| Formula | Case | Theory | Wiberg index of the hafnium–oxygen bond to the ligand | WBI_min(Hf–OH) | max. WBI(Hf–OH) | Smallest Hf–O(water) Wiberg bond index (WBI) | Largest Hf–water Wiberg bond order |
|---|---|---|---|---|---|---|---|
| aqueous [Hf(H3SiO4)(OH)3(H2O)2] | distorted octahedral, singlet, ligand bound by 1 O, protonated at O ×3; ligand, in any protonation state: silicate | ωB97M-V/SMD//B3LYP-D4 with no outer waters | 0.63 | 0.74 | 0.84 | 0.29 | 0.31 |